Simulation summary

Calculations on the dissociation of adsorbed Al(CH3)3 into adsorbed Al(CH3)2 and CH3 on the Al/Rh-terminated RhAl(110) surface already bearing 7.9 CH3 per nm² (surface cell area 1.01 nm²) with rev-vdW-DF2 (remark: this method missed its lab check on clean surfaces' barriers; the barrier may be too high, as the path starts above the reactants' lowest state) yield a reverse barrier height, E_b,rev, from products at infinite separation on the surface of 0.36 eV and a transition-state energy referenced to the vapour-phase reactant of 1.02 eV.
With DFT-r2SCAN, we obtain for Ti substituting on the Si sublattice at the symmetric Σ9 (221)[1-10] tilt grain boundary in C1 (fluorite) CoSi2 (site of lowest segregation energy, one solute atom per 1.27 nm²) a distance from the Ti solute to the nearest Si atom of 2.46 angstrom, a distance from the Ti solute to the nearest Co atom of 2.60 angstrom, a Ti solute charge from Bader analysis of 1.34 e and an atomic volume of the Ti solute (Voronoi) of 12.6 Å^3.
With transition-state theory on r²SCAN+rVV10, we obtain for the reaction Ge-S + H2 → Ge-H + H-S of one molecule with one Ge-S bond in amorphous GeS2 (at one 2.22 Å bond picked as typical, with the attacked Ge bonded to 4 S, and the leaving S to 2 Ge at an angle of 106° to the bond) (remark: not checked against measurements; a learned potential made the glass; no tunnelling or back reaction) a log10 of the frequency factor in s⁻¹ at 900 °C, zero-point term included of 10.4.
With DFT-HSE06, we obtain for lanthanum- and titanium-doped Pca2_1 Hf0.5Zr0.5O2 with the two dopants on 12.5% and 6.25% of the cation sites respectively and 3.12% of the O sites vacant for charge compensation (cell and ions relaxed to zero stress, single Hf13Zr13La4Ti2O62 SQS cell) (remark: not checked against measurements) a calculated band gap (counting any defect levels) of 4.49 eV.
Calculations on the elementary step SiH4* → SiH3* + H* on the Ni/Si-terminated NiSi(111) surface precovered by 1.3 iPr-amd nm⁻² (1.54 nm² cell, iPr-amd: N,N'-diisopropylacetamidinate) with harmonic transition-state theory on rev-vdW-DF2 (remark: this method missed its lab check on clean surfaces' barriers; an adsorbed state may be short-lived; no saddle was found on the path) yield a log10(k_f/s⁻¹) at 200 °C of 9.7, a log10(k_f/s⁻¹) at 300 °C of 9.9 and a log10(k_f/s⁻¹) at 400 °C of 10.1.
Calculations on gaseous IrCp(CO)(NCMe) (name: (acetonitrile)(carbonyl)(cyclopentadienyl)iridium) with G0W0@ωB97X-D3(BJ)//ωB97X-D3(BJ) (remark: not checked against measurements) yield a binding energy of occupied level 13 counted down from the HOMO, degenerate levels counted once of 15.1 eV, a binding energy of occupied level 14 counted down from the HOMO, degenerate levels counted once of 15.4 eV, a binding energy of occupied level 15 counted down from the HOMO, degenerate levels counted once of 15.9 eV, a binding energy of occupied level 16 counted down from the HOMO, degenerate levels counted once of 16.7 eV, a binding energy of occupied level 17 counted down from the HOMO, degenerate levels counted once of 18.1 eV and a binding energy of occupied level 18 counted down from the HOMO, degenerate levels counted once of 18.4 eV.
Calculations on an O atom (bonded to 2 In and 1 Zn; 2.73 Å from the defect) at interstitial H (charge -1; as H on metal; nearest metals In at 1.8 Å, In at 1.9 Å, In at 3.1 Å, In at 3.3 Å and Ga at 3.4 Å) in amorphous 3:1:1 indium-gallium-zinc oxide with LAK on r²SCAN geometries (remark: such values missed their lab check; a learned potential made the glass; usually not the lowest form at this charge) yield an oxygen-17 quadrupolar coupling C_Q of 4.88 MHz.
With HSE06 (partly with r²SCAN force constants) + T-matrix and Boltzmann transport, we obtain for interstitial nitrogen in wurtzite beryllium oxide in P6_3mc (q = -1, n_def = 1 × 10²⁰ cm⁻³, no scattering by free carriers) (remark: the same calculation in r2SCAN missed its lab check on dopants that give free carriers; the defect's scattering is probably a little low) an average inverse relaxation time for phonon-defect scattering at 3 THz (force-constant change ΔK only) of 2.6 ns⁻¹, an average inverse relaxation time for phonon-defect scattering at 4 THz (force-constant change ΔK only) of 9.8 ns⁻¹, an average inverse relaxation time for phonon-defect scattering at 6 THz (force-constant change ΔK only) of 160 ns⁻¹, an average inverse relaxation time for phonon-defect scattering at 8 THz (force-constant change ΔK only) of 160 ns⁻¹, an average inverse relaxation time for phonon-defect scattering at 12 THz (force-constant change ΔK only) of 120 ns⁻¹ and an average inverse relaxation time for phonon-defect scattering at 16 THz (force-constant change ΔK only) of 130 ns⁻¹.
With HISS, we obtain for near-interface Al_Si in SiO2/4H-SiC (polar faces) (Si-face (0001) 4H-SiC/SiO2 interface 1, 0.6 Å into the 4H-SiC, 3C+1O coordination) (remark: one site in one model; shallow levels aren't counted) a stable charge state at the VBM of 4H-SiC of 0.00 e and a thermodynamically stable charge state with the Fermi level at the 4H-SiC CBM of -1 e.
With r²SCAN+rVV10, we obtain for the reaction Zr-O + HCl → Zr-Cl + H-O of one molecule with one Zr-O bond in non-crystalline Zr2Al2O7 (reacting Zr–O bond of 2.06 Å, one selected for a low-lying TS, attacked Zr 7-fold coordinated by O, leaving O with 1 Al and 2 Zr neighbours at 101° and 137° to the bond, product state) (remark: a learned potential made the glass; other bonds change too; the molecule falls apart with no barrier; the attacked bond doesn't fully break) a r(Zr_attacked–O_leaving) of 2.31 angstrom, a Zr···Cl separation of the attacked centre and the guest molecule's Cl of 3.09 angstrom, a distance between the attacking molecule's chlorine and the transferring hydrogen of 2.09 angstrom and a d(O_leaving–H_transferred) of 0.99 angstrom.
Calculations on the reaction MoCp(CO)2(NO)* → Mo(CO)2(NO)* + (Cp)* on Mo(321) precovered with 10.8 NH per nm² (surface cell area 1.67 nm²) with rev-vdW-DF2 (remark: this method missed its lab check on clean surfaces' barriers; the barrier may be far too high, as the path may not begin at the reactant's lowest pose; only an estimate, as no saddle converged; it binds differently on the clean surface; the clean surface's value is doubtful) yield a transition-state destabilisation relative to the clean surface, both energies referenced to the gas (positive = less stable) of 5.34 eV.
With DD-PBE0 on HSE06 geometries, we obtain for a vacant zirconium site in zircon-type ZrSiO4 (charge -1, spin 1/2, about C1 symmetry, nucleus: Zr with 8 O at 1.98 to 2.38 Å, 2.38 Å from the atom with the most spin) (remark: this charge is never the stable one; the state is in doubt; the isotropic part lacks core polarization) a ⁹¹Zr dipolar hyperfine term T (A∥ = a_iso + 2T) of 0.32 MHz.